First-principles data

At the r²SCAN level, α-gallium sesquioxide (10-17) [R-3c] shows a surface energy of 1.5 J/m2.

At the r²SCAN level, Nb2VC2 (20-1) [C2/m] shows a surface energy of 2.1 J/m2.

At the r²SCAN level, LiSb3O8 (010) [P21/c] shows a surface energy of 1.5 J/m2.

According to r²SCAN, the (221) surface of CuSi15B8P8 [C2] has a surface energy of 1.6 J/m2.

According to r²SCAN, Zr4Ta2C5 (131) [C2/m] has a surface energy of 1.9 J/m2.

According to r²SCAN, AuSi (101) [Imma] has a surface energy of 0.1 J/m2.

According to PBEsol, CoNi3Si4 (011) [Pm] (spin polarisation off) has a surface energy of 2.0 J/m2.

According to r²SCAN, Nb3W5 (02-21) [R-3m] has a surface energy of 3.4 J/m2.

According to r²SCAN, Y8FeNi7Bi8 (110) [F-43m] has a surface energy of 1.1 J/m2.

At the r2SCAN+rVV10 level, AgIn4AlSe8 (001) [P-42m] shows a surface energy of 0.3 J/m2.

At the r2SCAN+rVV10 level, Hg2Ge2As3P (001) [C2] shows a surface energy of 0.6 J/m2.

According to r²SCAN, Pd4Cu3Si (114) [I4/mmm] has a surface energy of 1.5 J/m2.

According to r²SCAN, the (10-17) surface of Mg4Ag5In [R-3m] has a surface energy of 0.9 J/m2.

According to r²SCAN, the (012) surface of Sr3Mg2In9 [Immm] has a surface energy of 0.6 J/m2.

At the r²SCAN level, Y7Ag3 (10-10) [P63mc] shows a surface energy of 1.0 J/m2.

At the r²SCAN level, Ca2Pd4As3 (11-20) [P-62m] shows a surface energy of 0.9 J/m2.